Ge13C [I-4m2], -2% biaxial strain in the (001) plane by r2SCAN => a-axis lattice constant 3.827 Å, lattice constant c 39.31 Å, mass density 5.516 g/cc, mean distance to the closest neighbouring atom 2.358 Å, shortest center-to-vertex distance in the C coordination polyhedron 2.179 Å, maximum first-shell C–neighbour separation r_max 2.179 Å
InAlSb2 (indium aluminum antimonide) [R3m] by PBEsol (remark: without LO-TO splitting) => highest-frequency Γ mode without LO–TO splitting 314 1/cm
Ca4SeS5 [Cm] by PBEsol => harmonic average of the effective mass of holes over crystal directions 0.340 mₑ, modulus of rigidity (Hill average) 17.12 GPa, E_Hill 46.11 GPa, νH 0.346, vL (polycrystal) 4.911 km s⁻¹
Mo3WSSe7 [Pm] by HISS => calculated direct band gap 1.593 eV
Cu3Au-type PdCu3, at 3 gigapascals by HSE06 => calculated band-gap energy 0.00 eV; vs measured: PdCu3 (Fm-3m) at ambient pressure: band gap 0 eV (a metal, no gap)
BaSrCu4O4 (barium strontium copper oxide) [I-4m2] by r2SCAN => formation energy -1.53 eV atom⁻¹
barium antimonate (BaSb2O6) [P4/mmm], ε_biax = +1% in the (001) plane by AM05 => D(E) averaged from about 0.2 eV below to about 0.2 eV above EF 0.251 states/eV per atom
MgLi2SiSe4 [Pmn21] by PET-MAD-S 1.6 (machine-learned potential) => atomic volume 23.6 A^3/atom